Compound	System	Functional	Remark	Initial-state O 1s binding energy relative to the average for oxygen in the defect-free film [eV]	Initial-state O 1s core-level shift (CLS) from the same atom's binding energy in the pristine structure [eV]
a-InGaZnO (In:Ga:Zn = 2:1:2)	O atom (bonded to 2 In, 1 Ga and 1 Zn; 3.79 Å from the defect) at an O vacancy (charge 0; the missing O was bonded to 1 In, 1 Ga and 1 Zn; nearest metals Ga at 1.7 Å, Zn at 1.8 Å, Zn at 2.6 Å, In at 2.9 Å and Ga at 3.7 Å)	r2SCAN meta-GGA	not checked against measurements; a learned potential made the glass; with the core hole its sign may differ	0.25	-0.17